## TaSn2 (Fddd)
r²SCAN results
magnetic moment per atom: 0.0 μ_B/atom

## orthorhombic Tb$_3$NS$_3$ (No. 62)
HSE06 results
remark: 4f moments left out
magnetic moment per atom: 0.0 μ_B/atom

## orthorhombic La$_5$Pb$_2$Sb (No. 55)
r2SCAN+rVV10 results
magnetic moment per atom: 0.2 μ_B/atom

## CaTi2O4 (Cmcm)
PBEsol results
magnetic moment per atom: 0.0 μ_B/atom